First-principles data

formula & symmetry & functional & result \\
\hline
LaScZn10 intermetallic & Pmmm & r2SCAN meta-GGA & quadrupole coupling size (Sc) 7.85 MHz; highest NQR line (Sc) 1.65 MHz \\
BaCoO5Sb & C2/c & r2SCAN+U & quadrupole coupling size (Co) 153 MHz; highest NQR line (Co) 31.5 MHz; field gradient Vzz (Sb) 7.00 ×10²¹ V/m²; field gradient's asymmetry (Sb) 0.45; quadrupole coupling size (Sb) 91.9 MHz; highest NQR line (Sb) 26.6 MHz \\
albite (AlNaO8Si3) & - & r2SCAN meta-GGA & quadrupole coupling size (Al) 2.86 MHz; highest NQR line (Al) 0.784 MHz \\
potassium barium strontium chloride (K2BaSrCl6) & P2_1/c & r2SCAN+rVV10 & quadrupole coupling size (Ba) 12.7 MHz; highest NQR line (Ba) 6.92 MHz; field gradient Vzz (Sr) 1.38 ×10²¹ V/m²; field gradient's asymmetry (Sr) 0.55; quadrupole coupling size (Sr) 10.2 MHz; highest NQR line (Sr) 1.66 MHz \\
NbSb2Si2Ta & P4mm & r2SCAN meta-GGA & quadrupole coupling size (Nb) 46.1 MHz; highest NQR line (Nb) 7.68 MHz; field gradient Vzz (Si) -4.86 ×10²¹ V/m²; field gradient's asymmetry (Si) 0.08 \\
strontium platinum germanide (SrPtGe) & P-6m2 & r2SCAN meta-GGA & quadrupole coupling size (Ge) 33.9 MHz; highest NQR line (Ge) 5.65 MHz \\
BrCsF2 & R-3m & r2SCAN meta-GGA & quadrupole coupling size (Br) 1083 MHz; highest NQR line (Br) 542 MHz; field gradient Vzz (F) 20.1 ×10²¹ V/m²; field gradient's asymmetry (F) 0.00 \\
BrClHU & R3m & r2SCAN+rVV10 & quadrupole coupling size (Br) 25.3 MHz; highest NQR line (Br) 12.7 MHz; field gradient Vzz (Cl) -0.159 ×10²¹ V/m²; field gradient's asymmetry (Cl) 0.50; quadrupole coupling size (Cl) 0.314 MHz; highest NQR line (Cl) 0.164 MHz \\
magnesium nickel oxide (Mg2NiO3) & P-3m1 & r2SCAN+U & quadrupole coupling size (Ni) 0.442 MHz; highest NQR line (Ni) 0.221 MHz \\
CaO6P2Rb2 & R-3m & r2SCAN meta-GGA & quadrupole coupling size (Ca) 1.08 MHz; highest NQR line (Ca) 0.232 MHz; field gradient Vzz (P) -0.81 ×10²¹ V/m²; field gradient's asymmetry (P) 0.00; field gradient Vzz (O) 7.61 ×10²¹ V/m²; field gradient's asymmetry (O) 0.26 \\
CuGaGe13Si17 & Pm & r2SCAN meta-GGA & quadrupole coupling size (Ga) 39.5 MHz; highest NQR line (Ga) 22.1 MHz \\
calcium manganese germanide (CaMnGe) & P4/nmm & r2SCAN meta-GGA & quadrupole coupling size (Mn) 9.80 MHz; highest NQR line (Mn) 2.94 MHz; field gradient Vzz (Ge) 1.53 ×10²¹ V/m²; field gradient's asymmetry (Ge) 0.00; quadrupole coupling size (Ge) 7.26 MHz; highest NQR line (Ge) 1.21 MHz \\
LaPt4Zn2Al & R-3m & r2SCAN meta-GGA & quadrupole coupling size (Zn) 14.5 MHz; highest NQR line (Zn) 4.36 MHz; field gradient Vzz (Al) -0.32 ×10²¹ V/m²; field gradient's asymmetry (Al) 0.00; quadrupole coupling size (Al) 1.12 MHz; highest NQR line (Al) 0.337 MHz \\
ScMgIn intermetallic & P6_3/mmc & r2SCAN meta-GGA & quadrupole coupling size (Mg) 0.233 MHz; highest NQR line (Mg) 0.070 MHz; field gradient Vzz (In) -3.41 ×10²¹ V/m²; field gradient's asymmetry (In) 0.00; quadrupole coupling size (In) 63.6 MHz; highest NQR line (In) 10.6 MHz \\
CCaRu2Si & Cmcm & r2SCAN meta-GGA & quadrupole coupling size (Ru) 106 MHz; highest NQR line (Ru) 29.6 MHz; field gradient Vzz (Si) 1.71 ×10²¹ V/m²; field gradient's asymmetry (Si) 0.71; field gradient Vzz (C) -3.07 ×10²¹ V/m²; field gradient's asymmetry (C) 0.34 \\
lanthanum nickel iridium antimonide (La2NiIr3Sb4) & P-4m2 & r2SCAN meta-GGA & quadrupole coupling size (Ni) 1.74 MHz; highest NQR line (Ni) 0.871 MHz \\